DFT results

We ran AMSET, without screening, in r2SCAN with spin-orbit coupling on Cd$_{3}$Te$_{2}$Se in Cc (temperature: 600, carriers: holes, doping: 19) and found that its hole mobility at 600 K (AMSET) is 16 cm² V⁻¹ s⁻¹, its p-type Seebeck coefficient S (10¹⁹ cm⁻³, 600 K, AMSET) is 393 uV/K and its AMSET power factor S²σ at optimal hole doping at 600 K is 9.4 μW/(cm K²).
We ran AMSET without the carriers' screening of phonons (r2SCAN's bands fitted to HSE06's, with spin-orbit coupling) on Cu$_{2}$CdGeSe$_{3}$S in Cm and found that its hole mobility at 600 K (AMSET) is 40 cm² V⁻¹ s⁻¹, its AMSET power factor S²σ at optimal hole doping at 600 K is 27.3 μW/(cm K²), its p-type Seebeck coefficient S (10¹⁹ cm⁻³, 600 K, AMSET) is 410 uV/K, its dimensionless figure of merit at 600 K, optimized over hole concentration, for an assumed phonon thermal conductivity is 0.81, its hole mobility μ$_{h}$ at 600 K along the second-highest-mobility axis (AMSET) is 29 cm² V⁻¹ s⁻¹ and its hole POP scattering rate at 600 K (undoped crystal) is 59.5 per ps.
When SrZnOSe in P6$_{3}$mc (temperature: 600, carriers: holes, doping: 19) is calculated with AMSET, without screening, in r2SCAN with spin-orbit coupling, the hole mobility at 600 K (AMSET) is 5 cm² V⁻¹ s⁻¹, the p-type Seebeck coefficient S (10¹⁹ cm⁻³, 600 K, AMSET) is 370 uV/K and the AMSET power factor S²σ at optimal hole doping at 600 K is 3.1 μW/(cm K²).
When spinel CuInSnS$_{4}$ in Imma is calculated with AMSET without the carriers' screening of phonons (r2SCAN's bands fitted to HSE06's, with spin-orbit coupling), the hole mobility at 600 K (AMSET) is 7 cm² V⁻¹ s⁻¹, the AMSET power factor S²σ at optimal hole doping at 600 K is 23.7 μW/(cm K²), the p-type Seebeck coefficient S (10¹⁹ cm⁻³, 600 K, AMSET) is 572 uV/K, the dimensionless figure of merit at 600 K, optimized over hole concentration, for an assumed phonon thermal conductivity is 1.00, the hole mobility μ$_{h}$ at 600 K along the second-highest-mobility axis (AMSET) is 7 cm² V⁻¹ s⁻¹ and the hole POP scattering rate at 600 K (undoped crystal) is 189.4 per ps.